Calculated properties

α-quartz SiO2 (P3221), interstitial Na, charge 0, spin 1/2, about C1 symmetry, nucleus: Si with 4 O at 1.69 to 1.76 Å, with the most spin
functional: DD-PBE0 on HSE06 geometries
remark: this charge is never the stable one; the isotropic part lacks core polarization
isotropic ²⁹Si hyperfine coupling a: -1173 MHz
axial ²⁹Si hyperfine coupling b (A∥ = a + 2b): -44.8 MHz

C (Fd-3m, No. 227), coherent twin boundary on (111), under 2% tensile biaxial strain in the plane
functional: HSE06 on r2SCAN geometries
remark: not checked against measurements
fault energy: 193 mJ/m²

an isolated pair of neutral H and Kr atoms, lowest electronic state found, relative to the separate atoms
functional: scalar-relativistic ωB97M-V
remark: not checked against measurements
interaction energy (0.05 Å apart): 6967.5 eV
interaction energy (0.07 Å apart): 4367.2 eV
interaction energy (0.1 Å apart): 2565.3 eV
interaction energy (0.125 Å apart): 1790.5 eV
interaction energy (0.15 Å apart): 1304.1 eV
interaction energy (0.2 Å apart): 749.7 eV

gas-phase dissociation SiMe2F2 → SiMe2F + F
functional: r2SCAN-D4//ωB97X-D3(BJ)
remark: not checked against measurements
bond dissociation energy at 0 K: 6.86 eV

one Sc atom filling a monovacancy 4.4 Å beneath the Ir(111) surface
functional: rev-vdW-DF2
remark: this method missed its lab check on pure metals
substitution energy (Sc taken from solid Sc, Ir returned to solid Ir): -2.12 eV

Cu (Fm-3m, No. 225), substitutional ruthenium impurity
functional: RPBE + defect scattering theory
residual resistivity in the dilute limit: 9.22 μΩ cm per at.%

CH2NH2* → CH2* + NH2* on Al/Co-terminated CoAl(110)
functional: optB88-vdW//rev-vdW-DF2
remark: the same calculation in rev-vdW-DF2 missed its lab check
activation barrier from the adsorbed reactant: 0.69 eV

polar orthorhombic (space group No. 29) ZrO2 co-substituted with La (12.5% of cation sites) and Ge (6.25% of cation sites) plus compensating O-site vacancies (3.12% of O sites), stress-free, one quasi-random Zr26La4Ge2O62 cell, uniform polarization reversal with oxygen crossing the cation planes, through Pbcm
functional: r2SCAN+rVV10
remark: not checked against measurements; the polar phase is strongly distorted; a more distorted form of the stress-free polar phase is lower; includes an atom's hop to another site
switching barrier: 184.5 meV per formula unit
energy of the reversed state relative to the start, with the dopants left in place: 29.9 meV per formula unit
spontaneous polarization (half the charge switched along c): 72.6 μC/cm²